We ran PBEsol on r²SCAN geometries on amorphous Ru72B28 with one Ru atom replaced by B (mean of the per-site values) (remark: not checked against measurements; a learned potential made the glass; sites were chosen for an easy hop of the host's atom) and found that its barrier to hop into a neighbouring Ru vacancy is 0.97 eV.